Within r2SCAN, Si2GeSn in P3m1 (-1.5% biaxial strain in the (0001) plane) is found to have an average volume per atom of 23.4 Å³ per atom.

Within PBE+U, Pb3MnV2O9 in Cmcm is found to have a highest spin moment of any atom of 4.560 μ_B.

Ge was studied in LDA, where its computed min. direct gap equals 0.302 eV.

A sheet of HfTiSe2Te2 (+2.4% uniaxial strain in its plane, at right angles to a shortest lattice vector, other dimensions held) was studied in PET-OMat-S (machine-learned potential), where its strain energy equals 3.655 meV per atom and its uniaxial stress (tension positive) equals 1.190 N/m.